Within MS-B86bl, Mn4GaC (I422) (remark: not the ground state; doubtful) is found to have a cell volume per atom of 10.0 Å³/atom.